First-principles data

[HSE06] Ni5PdB6 in #8: calculated band gap = 0.00 eV
[HSE12s] La5SbP4 in #71: calculated band gap = 0.00 eV